DFT results

According to HSE06 on r²SCAN geometries, an O atom (bonded to 2 In and 2 Zn; 3.63 Å from the defect) at an O vacancy (charge 0; the missing O was bonded to 3 In and 1 Zn; nearest metals Zn at 1.6 Å, In at 2.0 Å, In at 2.0 Å, In at 2.9 Å and In at 3.1 Å) in amorphous In-Zn-O with In:Zn = 1:1 (remark: such values missed their lab check; a learned potential made the glass) has a quadrupole coupling C_Q of ¹⁷O of 2.06 MHz.

At the HSE06 on r²SCAN geometries level, an O atom (bonded to 1 Ga and 3 Zn; 3.13 Å from the defect) at an O vacancy holding two H (charge +2; as one H on metal and a hydroxyl; the missing O was bonded to 3 In and 1 Zn; nearest metals In at 2.1 Å, In at 2.1 Å, Zn at 2.5 Å, In at 2.6 Å and Zn at 3.2 Å) in amorphous phase of In-Ga-Zn-O with 2:1:3 cation stoichiometry (remark: such values missed their lab check; a learned potential made the glass; the sign means little, as η is near 1) shows a quadrupole coupling C_Q of ¹⁷O of -4.33 MHz.

According to HSE06 on r²SCAN geometries, an O atom (bonded to 2 In and 1 Ga; 3.01 Å from the defect) at an O vacancy holding one H (charge +1; as H on metal; the missing O was bonded to 3 Ga; nearest metals Ga at 1.7 Å, Ga at 2.0 Å, Ga at 2.3 Å, Ga at 3.3 Å and In at 3.5 Å) in amorphous In-Ga-O with In:Ga = 1:1 (remark: such values missed their lab check; a learned potential made the glass) has a quadrupole coupling C_Q of ¹⁷O of 4.63 MHz.

According to DFT (r2SCAN), an O atom (bonded to 4 In; 3.44 Å from the defect) at an O vacancy (charge 0; the missing O was bonded to 2 In and 1 Ga; nearest metals In at 1.7 Å, Ga at 1.8 Å, In at 2.6 Å, Zn at 3.7 Å and Ga at 3.8 Å) in amorphous phase of In-Ga-Zn-O with 10:1:1 cation stoichiometry (remark: such values missed their lab check; a learned potential made the glass; the sign means little, as η is near 1) has a quadrupole coupling C_Q of ¹⁷O of -2.58 MHz and a field-gradient asymmetry η of 1.